Within r2SCAN+U+rVV10, LiNbO3-type MnSnO₃ is found to have a formation energy per atom of -1.98 eV atom⁻¹. Within r2SCAN+rVV10, Pb2CdTeO6 [P21/c] is found to have a bulk modulus B_0 of 123 GPa. Within band alignment in G0W0 (on r2SCAN's bands), AlAsO₃ (0001) [R-3, No. 148] is found to have a G₀W₀ ionisation potential (IP) of 7.59 eV and a depth of the G0W0 quasiparticle conduction band edge below the vacuum level of 1.10 eV. Within r2SCAN, K₃NaH₄ [Pm-3m, No. 221] is found to have a volume per atom of 20.7 A^3/atom.